Simulation summary

crystal & space group & case & theory & remark & result \\
\hline
In-for-W substitution in a freestanding 2H-phase WSe$_2$ monolayer & - & - & r²SCAN+rVV10 & such values missed their lab check & transition level above valence band (+1/0) -0.08 eV; transition level below conduction band (+1/0) 1.78 eV; transition level relative to the vacuum level (+1/0) -5.42 eV; transition level above valence band (0/-1) 1.03 eV; transition level below conduction band (0/-1) 0.67 eV; transition level relative to the vacuum level (0/-1) -4.31 eV \\
monoclinic HfO$_2$ & P2$_1$/c & cobalt-on-hafnium substitution ($\mathrm{Co_{Hf}}$), spin state with total moment 4 μB for defect charge -1 and 3 μB for defect charge -2 & DFT-HSE06 & - & transition level above valence band (-1/-2) 2.18 eV; transition level below conduction band (-1/-2) 3.54 eV \\
Si & - & scandium at a substitutional site ($\mathrm{Sc_{Si}}$), ground-state configuration in each charge state & DD-r²SCAN & - & transition level above valence band (0/-1) 0.35 eV; pressure coefficient of the transition level's height above the valence band (0/-1) 13 meV/GPa; pressure coefficient of the transition level's depth below the conduction band (0/-1) -30 meV/GPa \\
free-standing single layer of 1T-HfSe$_2$ with one Hf atom missing & - & - & dielectric-dependent range-separated hybrid r²SCAN & the same atoms are lower as another defect; no stable state was found at the charge between them; a charge is only barely stable; such values missed their lab check & transition level above valence band (+2/0) 0.08 eV; transition level below conduction band (+2/0) 1.97 eV; transition level relative to the vacuum level (+2/0) -6.41 eV \\
C-type La$_2$O$_3$ & - & germanium-on-lanthanum substitution ($\mathrm{Ge_{La}}$), 8a site, CN = 6 (O), d$_{avg}$ = 2.45 Å & G₀W₀@r²SCAN + r²SCAN relaxation energies & r2SCAN misplaces the host's 4f levels; the host's gap may be too narrow; not converged with the cell's size; not checked against measurements & transition level above valence band (+1/-1) 3.19 eV \\
polar orthorhombic ZrO$_2$ & - & zinc at an interstitial site ($\mathrm{Zn_{i}}$) & DD-RSH-CAM & a lower state may be missing; this method missed its lab check & transition level above valence band (+2/0) 5.12 eV; transition level below conduction band (+2/0) 1.35 eV \\
2H-MoSe$_2$ & - & gallium-on-molybdenum substitution ($\mathrm{Ga_{Mo}}$) & DD-RSH-CAM & this method missed its lab check & transition level above valence band (0/-1) 0.52 eV; transition level below conduction band (0/-1) 0.86 eV; transition level above valence band (-1/-2) 0.93 eV; transition level below conduction band (-1/-2) 0.45 eV \\
P on S's site in free-standing monolayer 2H-MoS2 & - & - & DFT-HSE06 & such values missed their lab check & transition level above valence band (0/-1) 0.75 eV; transition level below conduction band (0/-1) 1.47 eV; transition level relative to the vacuum level (0/-1) -5.62 eV \\
CaF$_2$ & Fm$\bar{3}$m & phosphorus-on-fluorine substitution ($\mathrm{P_{F}}$) & r²SCAN with HSE06 band edges & an unsure finite-size correction; the carriers may be the host's own; a charge may not be stable; the host's gap may be too narrow & transition level above valence band (+6/+4) 1.53 eV; transition level below conduction band (+6/+4) 7.91 eV \\
anatase TiO$_2$ & I4$_1$/amd & bromine-on-oxygen substitution ($\mathrm{Br_{O}}$) & DD-RSH-CAM & an unsure finite-size correction; this method missed its lab check & transition level above valence band (+7/+5) 1.54 eV; transition level below conduction band (+7/+5) 3.12 eV \\
diamond (C) & - & sodium at a substitutional site ($\mathrm{Na_{C}}$), ground-state configuration in each charge state & DD-r²SCAN & the spin is unsure & transition level above valence band (0/-1) 3.45 eV; pressure coefficient of the transition level's height above the valence band (0/-1) 1 meV/GPa; pressure coefficient of the transition level's depth below the conduction band (0/-1) 4 meV/GPa \\
β-Si3N4 & P63/m & B on Si's site next to C on Si's site, in its lowest form at each charge & DD-r²SCAN & its two charges lie on unlike sites or axes; not checked against measurements & transition level above valence band (+1/0) 1.12 eV; pressure coefficient of the transition level's height above the valence band (+1/0) -7 meV/GPa; pressure coefficient of the transition level's depth below the conduction band (+1/0) 21 meV/GPa \\
B-Ta$_2$O$_5$ & C2/c & aluminum at an interstitial site ($\mathrm{Al_{i}}$) & r²SCAN with HSE06 band edges + a polaron self-interaction correction & a lower state may be missing; the host's gap is unsure & transition level above valence band (+3/+2) 4.04 eV; transition level below conduction band (+3/+2) 0.71 eV \\
Sn-for-W substitution in a freestanding 2H-phase WS$_2$ monolayer & - & - & rev-vdW-DF2 & such values missed their lab check & transition level above valence band (+1/0) 0.05 eV; transition level below conduction band (+1/0) 1.82 eV; transition level relative to the vacuum level (+1/0) -5.88 eV; transition level above valence band (0/-1) 0.95 eV; transition level below conduction band (0/-1) 0.91 eV; transition level relative to the vacuum level (0/-1) -4.98 eV \\
bixbyite In2O3 & Ia-3 & interstitial C & r²SCAN with HSE06 band edges + a hydrogenic model with r²SCAN's band mass & a lower state may be missing; the host's gap may be too narrow & transition level above valence band (+2/+1) 2.50 eV; transition level below conduction band (+2/+1) 0.10 eV; transition level above valence band (+1/0) 2.58 eV; transition level below conduction band (+1/0) 0.03 eV \\
beta-Ga$_2$O$_3$ & - & calcium-on-gallium substitution ($\mathrm{Ca_{Ga}}$), ground-state configuration in each charge state & DFT-HSE06 & not checked against measurements & transition level above valence band (+1/0) 0.46 eV; pressure coefficient of the transition level's height above the valence band (+1/0) -2 meV/GPa; pressure coefficient of the transition level's depth below the conduction band (+1/0) 48 meV/GPa \\
HfZrO4 & Cmmm & interstitial As & G₀W₀@r²SCAN + r²SCAN relaxation energies & a lower state may be missing; a charge may not be stable; the host's gap may be too narrow; the carriers probably lie mostly on the host's atoms; not converged with the cell's size; not checked against measurements & transition level above valence band (-3/-4) 5.00 eV \\
4H-SiC & P6$_3$mc & boron–boron complex ($\mathrm{B_{Si}}$–$\mathrm{B_{Si}}$), ground-state configuration in each charge state & DD-r²SCAN & not checked against measurements & transition level above valence band (0/-1) 1.03 eV; pressure coefficient of the transition level's height above the valence band (0/-1) -2 meV/GPa; pressure coefficient of the transition level's depth below the conduction band (0/-1) 5 meV/GPa \\
zincblende Ge$_{0.5}$Si$_{0.5}$ & - & hydrogen-on-germanium substitution ($\mathrm{H_{Ge}}$) & DD-RSH-CAM & - & transition level above valence band (0/-1) 0.29 eV; transition level below conduction band (0/-1) 0.72 eV \\
O on S's site in free-standing monolayer SnS (puckered) & - & - & r²SCAN+rVV10 & the carrier is lower when delocalised; one charge is never the lowest in HSE06 (negative U); such values missed their lab check & transition level above valence band (+1/0) -0.51 eV; transition level below conduction band (+1/0) 2.38 eV; transition level relative to the vacuum level (+1/0) -5.47 eV \\
Al on Ga's site in free-standing monolayer GaS & - & - & dielectric-dependent range-separated hybrid r²SCAN & such values missed their lab check & transition level above valence band (0/-1) 4.16 eV; transition level below conduction band (0/-1) 0.13 eV; transition level relative to the vacuum level (0/-1) -3.17 eV \\
interstitial O in amorphous In-Ga-Zn oxide (In:Ga:Zn = 3:2:1) & - & at a site where it rests at charge 0 as a peroxide ion, with O bonded to Ga at 1.86 Å, In at 2.18 Å, and O bonded to Ga at 2.16 Å, In at 2.17 Å & DFT-r2SCAN & a learned potential made the glass; not checked against measurements, and a related check on crystals missed; one site in one model & transition level above valence band (0/-2) 0.85 eV \\
bixbyite Sc$_2$O$_3$ & - & carbon at an interstitial site ($\mathrm{C_{i}}$) & DFT-HSE06 & a lower state may be missing; the host's gap may be too narrow; this method missed its lab check & transition level above valence band (+4/+2) 2.76 eV; transition level below conduction band (+4/+2) 2.95 eV; transition level above valence band (+2/+1) 3.35 eV; transition level below conduction band (+2/+1) 2.36 eV; transition level above valence band (+1/0) 3.82 eV; transition level below conduction band (+1/0) 1.90 eV \\
N substitutional at the Si site of freestanding single-layer MoSi$_2$N$_4$ & - & - & r²SCAN+rVV10+SOC & such values missed their lab check & transition level above valence band (+1/0) -0.81 eV; transition level below conduction band (+1/0) 2.71 eV; transition level relative to the vacuum level (+1/0) -6.28 eV; transition level above valence band (0/-1) 0.89 eV; transition level below conduction band (0/-1) 1.01 eV; transition level relative to the vacuum level (0/-1) -4.58 eV \\